First-principles data

With DFT-r2SCAN, we obtain for Cs1 Li1 S2 Zn1 (I-4m2) an energy spacing of the two uppermost valence bands of 0.00 eV.
Calculations on Cl6 Cs3 La1 (C2/c) with r2SCAN+rVV10 yield a calculated electronic band gap of 5.2 eV.
With DFT-r2SCAN, we obtain for La1 Ni9 Sc2 (R-3m) a distance between nearest nickel atoms of 2.39 angstrom, a dNN(Sc–Ni) of 2.79 angstrom and a dNN(La–Ni) of 2.82 angstrom.
Calculations on O6 Pb1 Rh2 Tl2 (C2/m) with DFT-r2SCAN yield a lead 6p occupation number per atom of 0.9, a lead 6p band centre (filled states only, valence band top at zero) of -4.97 eV, a rhodium 4d occupation number per atom of 7.3, a rhodium 4d band centre (filled states only, valence band top at zero) of -2.25 eV, an oxygen 2p occupation number per atom of 4.8 and an oxygen 2p band centre (filled states only, valence band top at zero) of -3.83 eV.
With r2SCAN+rVV10, we obtain for Fe1 Se4 V1 (P21/m) a maximum spin moment within an atomic sphere of 2.71 μ_B.
Calculations on K2NaIrBr6 (R-3) with r2SCAN+rVV10 yield an electron DOS effective mass of 2.1 m_e, an effective DOS Nc (T = 300 K) of 7.9e+19 cm^-3, a splitting between the lowest and second-lowest conduction bands of 0.54 eV, an effective mass (holes) of 2.8 m_e, a density of states effective mass of holes of 5.3 m_e and an effective density of states at the valence band edge at 300 K of 3e+20 cm^-3.
With r2SCAN+rVV10, we obtain for Cl1 Cu1 S2 (P21/c) an atomic volume of 21 A^3/atom.
Calculations on KGeICl2 (P21/m) with r2SCAN+rVV10 yield a hole mass along the a-axis of 0.24 m_e, an effective mass of holes in the b direction of 8.1 m_e and a hole effective mass perpendicular to the ab plane of 9.4 m_e.